Computed values

a 2-atom In cluster on bare AlN(10-10), unreacted with the surface; DFT (PBEsol) (remark: the same calculation in r2SCAN+rVV10 missed its lab check); energy of the heaped or upright form less the flat-lying form 1.03 eV
Be + Cr system (two neutral atoms in free space), lowest state identified, spin-unrestricted SCF; scalar-relativistic r2SCAN; ⟨S²⟩ at 2.2 Å 12.04
amorphous HfO₂ sandwiched between TiN(001) electrodes with 5.2 additional O atoms/nm², interstitial F (2.3 Å into the electrode from the electrode's outer plane; nearest its centre are F at 0.0 Å, Ti at 2.2 Å and Ti at 2.2 Å) in a stack; PBEsol on r2SCAN geometries (remark: atoms' shifts narrowly missed their lab check; one small model of the interface; the stack has a lower, rebuilt form; includes a wider rearrangement of the stack; atoms move off their sites; a lower structure may be missing); defect-induced initial-state Ti 2p binding-energy shift averaged over 2 atoms 2.2 Å from the defect center -0.06 eV; initial-state contribution to the defect-induced Ti 2p binding-energy shift ΔE_B of an individual atom 2.3 Å from the defect center (algebraically lower of 2 distinct shifts at that distance) 0.00 eV; defect-induced Ti 2p XPS binding energy shift in the initial-state approximation for the one atom of the higher-valued of 2 types located 2.3 Å from the center of the defect 0.06 eV; defect-induced initial-state Ti 2p core-level shift for one atom 2.4 Å from the defect center -0.03 eV; defect-induced initial-state N 1s core-level shift for one atom 2.6 Å from the defect center 0.13 eV; defect-induced initial-state N 1s core-level shift for one atom 2.8 Å from the defect center 0.05 eV
SiMe3(NMe2) adsorbed on hydroxylated monoclinic HfO2(001), with 7.6 bridging OH per nm², non-dissociative adsorption, θ = 0.95 nm⁻²; RPBE-D3//r2SCAN+rVV10 (remark: not checked against measurements); ΔE_ads (negative means binding) -0.92 eV